DFT results

orthorhombic Ni<sub>3</sub>Sb(100) (Pmmn), 8.4 Å slab / DFT-PBEsol / density of states within about 0.2 eV of the Fermi level: 0.922 states/eV per atom
rhombohedral TiNbRu<sub>4</sub>Al<sub>2</sub> (R-3m) / DFT-PBE / density of states within about 0.2 eV of the Fermi level: 0.544 states/eV per atom
monoclinic ScInN<sub>2</sub>(100) (C2/m), 14.5 Å slab / DFT-PBE (remark: doubtful: it includes the strain energy of another functional's geometry) / surface energy: 1.91 J/m²
pyrite-type ruthenium(IV) oxide(110), 6.8 Å slab / AM05 / density of states within about 0.2 eV of the Fermi level: 0.607 states/eV per atom